First-principles data

Crystal; Space group; measured; Method; Result
TiNb₃Se₆ (titanium niobium selenide); P6₃22; -; r2SCAN+rVV10; "density ρ 6.51 g cm⁻³; signed distance to the hull of all other phases (positive above) -20 meV per atom; cohesive energy (E_coh) 5.32 eV/atom; electronic DOS g(EF) 0.06 per eV per atom"
AuHfTiO₅ (gold hafnium titanium oxide); Cmmm; -; r2SCAN+U; density ρ 8.13 g cm⁻³
Gd2Ni2O5; Pbam; -; r2SCAN+U; density ρ 8.09 g cm⁻³
LaRuF₇ (lanthanum ruthenium fluoride); P2₁/c; -; r2SCAN+rVV10; "density ρ 5.16 g cm⁻³; signed distance to the hull of all other phases (positive above) 40 meV per atom; cohesive energy (E_coh) 4.97 eV/atom"
La₃Rh₃Sb₄ (lanthanum rhodium antimonide); I4̄3d; -; r2SCAN meta-GGA; "density ρ 8.15 g cm⁻³; signed distance to the hull of all other phases (positive above) 101 meV per atom; cohesive energy (E_coh) 4.84 eV/atom; electronic DOS g(EF) 0.69 per eV per atom"
Y2CoSnO6; P21/c; -; r2SCAN+U+rVV10; "density ρ 6.27 g cm⁻³; signed distance to the hull of all other phases (positive above) 12 meV per atom"
intermetallic HfV₂Co; Pmma; -; r2SCAN meta-GGA; "density ρ 9.65 g cm⁻³; signed distance to the hull of all other phases (positive above) 53 meV per atom; cohesive energy (E_coh) 5.26 eV/atom; electronic DOS g(EF) 1.02 per eV per atom"
Mo7C2; P-3m1; -; r2SCAN meta-GGA; "density ρ 9.39 g cm⁻³; signed distance to the hull of all other phases (positive above) 236 meV per atom; cohesive energy (E_coh) 5.92 eV/atom; electronic DOS g(EF) 0.86 per eV per atom"
W3N5; Cm; W0.6N (alloy, δ_H^IV, P63): density = 10.63 g/cm³ (film, X-ray density from approximate composition); r2SCAN meta-GGA; "density ρ 12.44 g cm⁻³; signed distance to the hull of all other phases (positive above) 38 meV per atom; cohesive energy (E_coh) 6.47 eV/atom; electronic DOS g(EF) 0.02 per eV per atom"
BaInAlSi (barium indium aluminum silicide); Ibca; -; r2SCAN meta-GGA; "density ρ 4.79 g cm⁻³; cohesive energy (E_coh) 3.56 eV/atom; electronic DOS g(EF) 0.058 per eV per atom"
CuCo₂O₄ (copper cobalt oxide); P1̄; -; r2SCAN+U; "density ρ 6.00 g cm⁻³; signed distance to the hull of all other phases (positive above) 81 meV per atom"
Zr₂RuO₆ (zirconium ruthenium oxide); Pc; -; r2SCAN meta-GGA; "density ρ 6.31 g cm⁻³; cohesive energy (E_coh) 6.70 eV/atom; electronic DOS g(EF) 0.112 per eV per atom"